compound  system  functional  remark  result
β-Si3N4(0001) with 6.0 NH2 and 6.0 NH per nm², after adding 5.3 HCl per nm²  one impact of a neutral 25 eV Ar atom, along the surface normal, aiming point 0.1 Å from the uppermost Si atom, trajectory missing H 4.1 Å above the top by 1.22 Å and H 3.1 Å above the top by 0.33 Å, 0 K slab, depth d > 0 below the host's highest atom, d < 0 above it  r2SCAN molecular dynamics  one trajectory, not a mean  distance between the projectile and the closest atom at time 1.2 fs 2.98 angstrom; distance between the projectile and the closest atom at time 7.1 fs 2.40 angstrom; distance between the projectile and the closest atom at time 13 fs 1.90 angstrom; distance between the projectile and the closest atom at time 19 fs 1.73 angstrom; distance between the projectile and the closest atom at time 24 fs 1.65 angstrom; distance between the projectile and the closest atom at time 26.5 fs 1.71 angstrom
Si(100)-(2×1), with one F on each dimer atom  one impact of a neutral 25 eV Kr atom, incident along the normal, on a line that passes 1.31 Å from Si 2.5 Å below the top and 0.63 Å from Si 3.9 Å below the top, slab at 0 K, depths below the host's highest atom, negative above it  r2SCAN molecular dynamics  one trajectory, not a mean  distance between the projectile and the closest atom at time 636.2 fs 2.43 angstrom